PBE+D3(BJ) gives a 2D sheet of tetragonal OSn (4 ML) an E_vac − E_CBM of 3.96 eV. Measurements on OSn (P4/nmm) find an electron affinity of 3.8 eV (printed film about 4 nm thick, UPS).
DFT-PBEsol gives the (001) surface of ordered Ge0.5Si0.5O2 in P21, No. 4 (t_film = 21.1 Å) an E_vac − E_CBM of 5.25 eV.
DFT-PBEsol gives the (11-20) surface of ordered Cd0.5Hg0.5S in R3m, No. 160 (t_film = 6.3 Å) an E_vac − E_CBM of 4.57 eV.
DFT-PBE gives the (110) surface of roquesite (CuInS2) (t_film = 5.9 Å) an E_vac − E_CBM of 4.29 eV. Measurements on CuInS2 (chalcopyrite, I-42d) find an electron affinity of 4.04 eV.
PBE+D3(BJ) gives a sheet of Ga2SeS in P63mc (2 layers) (remark: doubtful) an E_vac − E_CBM of 3.73 eV.
DFT-PBEsol predicts that the (010) surface of BiSbTe4 in C2/m, No. 12 (t_film = 4.6 Å) has an E_vac − E_CBM of 3.62 eV.
DFT (r2SCAN) gives the (010) surface of monoclinic C2Ca-II (t_film = 8.2 Å) an E_vac − E_CBM of 3.10 eV.
DFT (r2SCAN) predicts that a 2D sheet of ordered SnSe0.5S1.5 has an E_vac − E_CBM of 5.32 eV.
DFT-PBEsol gives the (11-20) surface of α-GeTe (t_film = 12.5 Å) an E_vac − E_CBM of 4.14 eV. When GeTe (R3m) is measured, the electron affinity is 4.2 eV (2e+20 carriers per cm³, from Al-Al2O3-GeTe junction, tunnelling).
HSE06@PBE predicts that the (010) surface of GeHfO4 in Cmmm, No. 65 (t_film = 10.0 Å) has an E_vac − E_CBM of 5.73 eV.
r2SCAN+D3(BJ) gives the (10-10) surface of FH4N in P63mc, No. 186 (t_film = 11.3 Å) an E_vac − E_CBM of 0.69 eV.
DFT-PBE predicts that the (100) surface of LuTiO3Cl in C2/m (14.3 Å film) has an E_vac − E_CBM of 5.10 eV.
DFT-PBEsol predicts that the (11-20) surface of ordered Cd0.2Zn0.8Se in R3m, No. 160 (t_film = 6.1 Å) has an E_vac − E_CBM of 3.87 eV.
DFT-PBE predicts that the (11-20) surface of Cd2HgS2Se in P3m1 (4.3 Å film) has an E_vac − E_CBM of 4.09 eV.
DFT (r2SCAN) predicts that the (110) surface of zinc-blende GaSb (t_film = 8.8 Å) has an E_vac − E_CBM of 3.99 eV. Experiment gives it an electron affinity of 4.06 eV (single crystal, (110) face, photoelectric threshold minus gap).
PBE0@PBE gives the (111) surface of vacancy-ordered double perovskite Cl6Cs2Pb (t_film = 18.8 Å) an E_vac − E_CBM of 5.03 eV.
HSE06@PBE gives the (100) surface of rutile GeO2 (t_film = 8.8 Å) an E_vac − E_CBM of 6.00 eV.
HSE06@PBE gives the (0001) surface of β-N4Si3 (t_film = 5.8 Å) an E_vac − E_CBM of 3.41 eV. When N4Si3 (amorphous) is measured, the electron affinity is 2 eV.
AM05 gives the (10-10) surface of As3In6P2Sb in P31m, No. 157 (t_film = 6.4 Å) an E_vac − E_CBM of 4.03 eV.
TPSS predicts that the (010) surface of Ge2SnTe3 in Cm, No. 8 (t_film = 8.6 Å) has an E_vac − E_CBM of 4.02 eV.
HSEsol gives a 2D sheet of PtS2Se2Zr (remark: doubtful) an E_vac − E_CBM of 4.74 eV.
DFT-PBEsol predicts that the (111) surface of cubic Ag2O in Pn-3m (10.9 Å film) has an E_vac − E_CBM of 4.66 eV.
DFT (r2SCAN) predicts that the (001) surface of B1 NSc (t_film = 13.6 Å) has an E_vac − E_CBM of 3.40 eV.
HSE06@PBE predicts that a 2D sheet of GaSe has an E_vac − E_CBM of 3.47 eV.